| Crystal | Symmetry | Case | Method | Work function [eV] |
|---|---|---|---|---|
| ZrTi2Ni | Cmcm | (112) surface, no spin | r2SCAN meta-GGA | 3.96 |
| Co₅B₁₆ (001) surface | Pmma | spin polarization neglected | r2SCAN meta-GGA | 5.36 |
| MoRu₂ (20-1) surface | C2/m | - | r2SCAN meta-GGA | 4.77 |
| B11 TiAu | P4/nmm | (111) surface | r2SCAN meta-GGA | 4.08 |
| A15 Mo₃Ge (110) surface | - | - | r2SCAN meta-GGA | 4.56 |
| KRuP (001) surface | P4/nmm | - | r²SCAN+rVV10 | 2.27 |
| Li₂Ta₃N₅ (20-1) surface | C2/m | - | r2SCAN meta-GGA | 3.23 |
| FeNiPt₆ (111) surface | P4/mmm | - | r2SCAN meta-GGA | 5.00 |
| Fe₅Co₄Ge (310) surface | C2/m | - | r2SCAN meta-GGA | 4.42 |
| Fe₃Co (114) surface | P4/mmm | - | r2SCAN meta-GGA | 4.13 |
| Co₃Zn₂Ge₂ (01-18) surface | R-3m | - | r2SCAN meta-GGA | 4.48 |
| Hf₅AgSn₃ (10-10) surface | P6₃/mcm | - | GGA-PBEsol | 4.27 |
| Mn₃Pt₅ (111) surface | Cmmm | - | r2SCAN meta-GGA | 4.60 |
| Ti₆O (11-24) surface | P-31c | - | r2SCAN meta-GGA | 3.49 |
| Sc4SiS2 | Cmcm | (011) surface | r2SCAN meta-GGA | 2.73 |
| IrAu8 | I4/mmm | (110) surface | r2SCAN meta-GGA | 5.13 |
| Ho₂Fe₃Al (10-17) surface | R-3m | - | r2SCAN meta-GGA | 3.37 |
| Zr₅TiN₆ (10-1) surface | C2/m | - | r2SCAN meta-GGA | 2.21 |
| CuAl2-type Ta₂Ni (310) surface | - | spin polarization neglected | r2SCAN meta-GGA | 4.16 |
| GdHg₃ (10-10) surface | P6₃/mmc | - | r2SCAN meta-GGA | 3.89 |
| B19 TiPd (001) surface | - | - | r2SCAN meta-GGA | 4.41 |
| Mn₄Fe₂Ga₃ (01-12) surface | P-3m1 | - | r2SCAN meta-GGA | 4.19 |
| MnPt₅ (010) surface | Cmmm | - | r2SCAN meta-GGA | 5.49 |
| Zr3TiO | Pm-3m | (310) surface | r2SCAN meta-GGA | 3.21 |
| Ti₂Pd₃ (001) surface | Cmcm | - | r2SCAN meta-GGA | 4.32 |
| YCo₃Ni₂ (11-21) surface | P6/mmm | - | r2SCAN meta-GGA | 4.02 |
| MnIn₄ (110) surface | Im-3m | - | r2SCAN meta-GGA | 4.11 |
| Fe₆Si₂B (10-10) surface | P-62m | - | r2SCAN meta-GGA | 4.70 |
| SnIrO₄ (100) surface | Cmmm | - | r2SCAN meta-GGA | 5.81 |
| LaPd2Sb2 | P4/nmm | (102) surface | r2SCAN meta-GGA | 3.97 |
| Pb₈Te (211) surface | I4/mmm | - | r2SCAN meta-GGA | 3.88 |
| Zr₃Zn₁₁ (123) surface | Immm | - | r2SCAN meta-GGA | 4.34 |